Compound  Space group  Functional  Bare Drude plasma energy [eV]  Minimum Drude plasma frequency over polarization directions [eV]  Lowest plasmon frequency [eV]  Solar absorptivity of the opaque material [%]  Daylight transmission at 10 nm thickness [%]  Hyperbolic bandwidth [eV]
La3Pd2Sn4  C2/m  r²SCAN  2.58  1.69  12.43  50  27  0.00